Simulation summary

Crystal  Space group  System  Functional  Remark  Result
(001) zirconium tritelluride surface  P21/m  terminated by 2 Te over Zr  r2SCAN+rVV10  -  electron work function 5.0 eV
Hf3O8Zr  P-1  Al_Hf, lattice site 2i, frac. coords [0.22, 0.21, 0.98]  r2SCAN with HSE06 band edges  -  unpaired-spin count for q = +1 0.00; unpaired-spin count for q = 0 1; unpaired-spin count for q = -1 0.00
Bi3LuO6  R-3  H_i  r2SCAN with HSE06 band edges  -  transition level ε(+/-) measured from the VBM 2.50 eV; transition level ε(+/-) measured down from the CBM 0.95 eV
(001) CaLa2O6Pt surface  P21/c  terminated by a half layer of La over O, from the bulk band edges  HSE06  -  ionization energy 4.2 eV
(131) SbSc3Se2 surface  C2/c  terminated by SbSc3Se2 over SbSc3Se2  r2SCAN  -  surface energy σ 0.5 J m⁻²
spinel magnesium orthosilicate  -  O_i  r2SCAN with HSE06 band edges  further charges may be stable  unpaired-spin count for q = +1 1; unpaired-spin count for q = 0 0.00; unpaired-spin count for q = -2 0.00
(10-1) CsMo2O8Y surface  P2/c  terminated by a half layer of O over O, from the bulk band edges  r2SCAN  -  electron affinity (EA) 3.8 eV
MgP2  P43212  Ge on P's site, site 8b at 0.2 0.72 0.44  HSE06  -  transition level ε(+/0) measured from the VBM 0.40 eV; transition level ε(+/0) measured down from the CBM 1.76 eV; transition level ε(0/-) measured from the VBM 1.15 eV; transition level ε(0/-) measured down from the CBM 1.00 eV
sodium hexafluoroscandate  P21/c  small electron polaron  r2SCAN  -  polaron self-trapping energy 1.95 eV; energy level below the conduction band minimum 3.99 eV; lattice distortion energy 2.04 eV; hopping barrier 0.69 eV
molybdenite (molybdenum disulfide)  P63/mmc  O_S-F_S complex  r2SCAN  -  transition level ε(+/0) measured from the VBM 0.43 eV; transition level ε(0/-) measured from the VBM 1.12 eV
(001) O8Pb2TeU surface  P21/c  terminated by O over Pb  r2SCAN  -  out-of-plane displacement of outer oxygen atoms (positive away from the slab centre) -0.07 Å
cadmium chloride  P-3m1  -  r2SCAN+rVV10  -  shortest Cd–Cl bond length 2.64 Å
Au0.254Al0.746  Fm-3m  random alloy  r2SCAN  -  E_form -0.1 eV/atom
Bi2MgO6  P42/mnm  Mg vacancy  r2SCAN with HSE06 band edges  further charges may be stable  transition level ε(2+/+) measured from the VBM 0.94 eV; transition level ε(2+/+) measured down from the CBM 0.10 eV
YZn5  P6/mmm  (10-11) surface, ending in half a plane of Zn over Zn and YZn2  r2SCAN  -  surface energy σ 1.4 J m⁻²
zinc-blende GeSi  -  H_i-Sn_Ge complex, ordered alloy phase  HSE06  Sn_Ge(0) can rearrange into a lower defect  pairing energy (Fermi level in the middle of the gap, energy released on pairing) 0.10 eV; pairing energy (Fermi level at the conduction band minimum, energy released on pairing) 0.10 eV; pairing energy (neutral pair from neutral constituents, energy released on pairing) 0.29 eV
Pd3Be  Cmcm  (021) surface, ending in Pd over Be  r2SCAN  -  isotropic part of the surface stress tensor (positive for tension) 2.6 N/m
GeSb4S7  P21/m  (101) surface, ending in half a plane of S over half a plane of S and SbS, from the bulk band edges  r2SCAN+rVV10  -  ionization energy 5.7 eV
Al4C2SSe  I-4  B_C, on the 2c site with fractional coordinates (0, 0.5, 0.25)  HSE06  -  transition level ε(+/0) measured from the VBM 0.55 eV; transition level ε(+/0) measured down from the CBM 1.74 eV; transition level ε(0/-) measured from the VBM 1.24 eV; transition level ε(0/-) measured down from the CBM 1.05 eV
c-boron nitride  -  O_N  HSE06  -  defect magnetic moment μ in the q = +1 state 0 μB; defect magnetic moment μ in the q = -1 state 0 μB
Na14Cd2O9  P-3  Li on Cd's site  HSE06  further charges may be stable  transition level ε(0/-) measured from the VBM 1.08 eV; transition level ε(0/-) measured down from the CBM 1.80 eV
(100) AsB2P surface  P-4m2  terminated by BAs over BP and, on the other side, terminated by BP over BAs  r2SCAN  -  averaged surface energy E_surf 1.80 J m⁻²; lowest empty surface level below the bottom of the conduction band 0.85 eV; tensile surface stress averaged over both faces and all in-plane directions 0.1 N/m
CdZn4Se5  I-4m2  interstitial Zn, in the growth that favours it most  r2SCAN with HSE06 band edges  further charges may be stable  ΔE_f(q = +2) with the Fermi energy at the VBM -0.74 eV; ΔE_f(q = +1) with the Fermi energy at the VBM 1.11 eV; ΔE_f(q = 0) with the Fermi energy at the VBM 2.81 eV
(21-34) Gd6MoO12 surface  R-3  terminated by GdO2 over Gd4MoO8  r2SCAN  -  surface energy σ 1.1 J m⁻²
MgZn3Se4  I-42m  Li on Mg's site  r2SCAN with HSE06 band edges  further charges may be stable  emission FWHM at 300 K for electron capture in charge state 0 0.41 eV
I2Pu  P63mc  -  r2SCAN+rVV10  -  magnetisation μ_0M 0.60 T; spin polarization ratio at the Fermi level 100 %
potassium borohydride  P42/nmc  Si_B  DD-RSH-CAM  -  transition level ε(+/0) measured from the VBM 6.98 eV; transition level ε(+/0) measured down from the CBM 3.02 eV; transition level ε(0/-) measured from the VBM 7.29 eV; transition level ε(0/-) measured down from the CBM 2.71 eV
(001) InRuSc2 surface  P4/mmm  terminated by In over Sc  r2SCAN  -  electron work function 3.8 eV
(10-10) CuEr3S7Sn surface  P63  terminated by a half layer of Cu over S  r2SCAN  4f levels left out  energy of occupied surface states above the valence band maximum 0.21 eV; isotropic part of the surface stress tensor (positive for tension) -0.2 N/m
tetragonal double perovskite GaO6SbSr2  -  Sb_Ga  HSE06  further charges may be stable  transition level ε(2+/+) measured from the VBM 3.18 eV; transition level ε(2+/+) measured down from the CBM 0.05 eV; transition level ε(+/0) measured from the VBM 3.22 eV; transition level ε(+/0) measured down from the CBM 0.01 eV
L-FMg2N  -  V_Mg, under the most favorable growth conditions for the defect  r2SCAN with HSE06 band edges  -  formation energy with the Fermi level at midgap 3.62 eV
monoclinic ZrO2  P21/c  Ga on Zr's site next to Ti on Zr's site  HSE06  the host may rearrange around Ga_Zr–Ti_Zr(+2); the host may rearrange around Ga_Zr(+1)  pairing energy (Ga_Zr^+ + Ti_Zr^+ → (Ga_Zr-Ti_Zr)^2+, energy released on pairing) 0.22 eV